Simulation summary

PET-MAD-S 1.6 (machine-learned potential) gives AgInTeS (space group I2₁2₁2₁) a mean atomic volume of 28.8 Å3/atom.
DFT-PBEsol gives a neutral Te vacancy (next to 2 Pb and 4 Sn) in Pb4Sn3Te7 (space group P-1) (28-atom cell, from the pure elements) a formation enthalpy of 2.11 eV.